First-principles data

r²SCAN gives O_i in amorphous InGaZnO4 with a low mass density of 5.24 g/cm³ (at a site where it rests at charge 0 as a peroxide ion, with O bonded to Ga at 1.93 Å, In at 2.14 Å, and O bonded to In at 2.24 Å, Zn at 2.31 Å, In at 2.31 Å, Fermi level at the conduction band minimum, against ½O2) (remark: a learned potential made the glass; not checked against measurements, and a related check on crystals missed; one site in one model) a defect formation energy, q = 0 of 0.89 eV and a defect formation energy, q = -2 of -0.38 eV.

r2SCAN+rVV10//rev-vdW-DF2 gives Ta(CO)3/ε-TaN(10-11) (N-terminated surface) (remark: the same calculation in rev-vdW-DF2 missed its lab check) a formation energy relative to Ta(s), CH4(g), H2O(g) and H2(g) of 2.58 eV.